Simulation summary

thermal ALD of Rh on Rh(111) from Rh(acac)3, then CH3CH(CH3)OH, doses: 10 Pa for 2 s then 100 Pa for 10 s, with 5 s purges, acac: acetylacetonate
functional: a mean-field microkinetic model on optB88-vdW//rev-vdW-DF2 (worse than guessing on published processes)
remark: this model missed its lab check; the model has no sink for the precursor's carbon, so any that stays limits growth; no growth of Rh, with solid C favoured; that may be false, as this functional puts deposition too far uphill
net per-cycle Rh growth at 200 °C: 0.00 atoms/nm²
net per-cycle Rh growth at 300 °C: 0.00 atoms/nm²
net per-cycle Rh growth at 400 °C: 0.00 atoms/nm²